DFT (r2SCAN) predicts that tetragonal Mn4Co11Ge5 [I4/m] has a formation energy per atom of -0.24 eV/atom. DFT (r2SCAN) gives Bi7TiRu16O48 [P-31m] a formation energy per atom of -1.23 eV/atom. r2SCAN+rVV10 gives cubic palladium [Fm-3m] a formation energy per atom of 0.00 eV/atom. DFT (r2SCAN) predicts that CdPd3O4 [Pm-3n] has a formation energy per atom of -0.76 eV/atom.